Calculated properties

[r²SCAN] Cr23C6-type Fe23B6 (remark: metallic, and in good metals electrons carry most of the heat): bulk modulus divided by modulus of rigidity = 2.10, longitudinal sound velocity = 6.50 km/s, transverse sound velocity = 3.51 km/s, Debye velocity = 3.92 km/s, T_Debye = 533 K, κph,min = 1.6 W/(m·K)
[r²SCAN] Y2CoIn [P4/mmm]: mean imaginary part of the interband dielectric function from 800 to 2500 nm = 18
[r²SCAN] Ir2CrAl [P4/mmm]: mean atoms-in-molecules (AIM) charge on Ir = -1.66 e, mean atoms-in-molecules (AIM) charge on Cr = 1.06 e, mean atoms-in-molecules (AIM) charge on Al = 2.25 e
[r²SCAN+U] RbAgCeBr5 [C2/c]: net spin moment = 0.1 Bohr magnetons per atom